According to r2SCAN ΔSCF, an In atom (with a share of the trapped electrons; neighbours O at 2.09, 2.13, 2.19 and 2.26 Å; nearest metal Ga at 3.01 Å; 1.82 Å from the defect) at an O vacancy (charge 0; the missing O was bonded to 3 In and 1 Ga; nearest metals Ga at 1.8 Å, In at 1.8 Å, In at 2.2 Å, In at 2.5 Å and Ga at 3.3 Å) in amorphous In-Ga oxide (In:Ga = 1:1) (remark: not checked against measurements; a learned potential made the glass) has an In 3d XPS binding energy shift vs. the mean over In atoms in the defect-free film of -0.34 eV.
At the LAK ΔSCF on r2SCAN geometries level, an In atom (neighbours O at 2.01, 2.10, 2.11 and 2.20 Å; H at 1.99 Å; nearest metal In at 3.06 Å; 1.99 Å from the defect) at an O vacancy holding two H (charge +2; as one H on metal and a hydroxyl; the missing O was bonded to 4 In; nearest metals In at 2.1 Å, In at 2.2 Å, In at 2.3 Å, In at 2.3 Å and In at 3.4 Å) in amorphous 10:1:1 indium-gallium-zinc oxide (remark: not checked against measurements; a learned potential made the glass; without the cell's charged background, about 0.2 eV higher per unit of positive charge) shows an In 3d XPS binding energy shift vs. the mean over In atoms in the defect-free film of 0.25 eV.
According to r2SCAN ΔSCF, an In atom (with a share of the trapped electrons; neighbours O at 2.20, 2.21, 2.23 and 2.23 Å; nearest metal In at 2.99 Å; 1.8 Å from the defect) at an O vacancy (charge 0; the missing O was bonded to 4 In; nearest metals In at 1.8 Å, In at 2.2 Å, In at 2.3 Å, In at 2.5 Å and In at 3.7 Å) in amorphous 5:1:3 indium-gallium-zinc oxide (remark: not checked against measurements; a learned potential made the glass) has an In 3d XPS binding energy shift vs. the mean over In atoms in the defect-free film of -0.49 eV.
According to LAK ΔSCF on r2SCAN geometries, a metal with a share of the trapped electrons at an O vacancy (charge 0) in amorphous In-Ga oxide (In:Ga = 3:1) (remark: not checked against measurements; a learned potential made the glass; some sites may ionize in a larger cell; some sites aren't minima in HSE06; some sites include a lasting rearrangement of the glass) has a ΔEB(In 3d) relative to the In average in the defect-free film (mean of the 5 sites coordinated to 5 O) of -0.31 eV.
At the PBEsol ΔSCF on r2SCAN geometries level, C on P's site in zinc-blende InP (space group F-43m) (charge -1, atom: In with 1 C at 2.23 Å and 3 P at 2.61 Å, 2.2 Å from the defect) (remark: such values missed their lab check, which had only other elements; one k-point can split like atoms by about 0.3 eV) shows a change in indium 3d binding energy from its perfect-crystal value of -0.44 eV.
At the r2SCAN ΔSCF level, an In atom (with a share of the trapped electrons; neighbours O at 2.13, 2.17 and 2.30 Å; nearest metal Ga at 2.59 Å; 5.25 Å from the defect) at an O vacancy holding one H (charge -1; as H on metal; the missing O was bonded to 2 In and 1 Ga; nearest metals In at 2.0 Å, In at 2.3 Å, Ga at 2.4 Å, Ga at 3.0 Å and Zn at 3.5 Å) in amorphous In-Ga-Zn oxide (In:Ga:Zn = 3:1:2) (remark: not checked against measurements; a learned potential made the glass; metals trap two of the electrons, and in HSE06 such forms are almost never as stable as charge +1; without the cell's charged background, about 0.2 eV higher per unit of positive charge) shows an In 3d XPS binding energy shift vs. the mean over In atoms in the defect-free film of -0.08 eV.
At the HSE06 ΔSCF on r2SCAN geometries level, an In atom (with a share of the trapped electrons; neighbours O at 2.08, 2.17, 2.22 and 2.25 Å; nearest metal In at 3.04 Å; 1.56 Å from the defect) at an O vacancy (charge 0; the missing O was bonded to 4 In; nearest metals In at 1.6 Å, In at 1.8 Å, In at 2.4 Å, In at 2.5 Å and In at 3.7 Å) in amorphous In2O3 (remark: not checked against measurements; a learned potential made the glass) shows an In 3d XPS binding energy shift vs. the mean over In atoms in the defect-free film of -0.45 eV.
At the LAK ΔSCF on r2SCAN geometries level, an In atom (with a share of the trapped electrons; neighbours O at 2.16, 2.18, 2.24 and 2.43 Å; nearest metal Zn at 2.60 Å; 5.08 Å from the defect) at interstitial H (charge -1; as a hydroxyl; nearest metals Zn at 2.4 Å, Ga at 2.4 Å, Zn at 2.6 Å, Ga at 2.9 Å and Zn at 3.2 Å) in amorphous In-Ga-Zn oxide (In:Ga:Zn = 1:3:6) (remark: not checked against measurements; a learned potential made the glass; it may ionize in a larger cell; metals trap two of the electrons, and in HSE06 such forms are almost never as stable as charge +1; without the cell's charged background, about 0.2 eV higher per unit of positive charge) shows an In 3d XPS binding energy shift vs. the mean over In atoms in the defect-free film of -0.68 eV.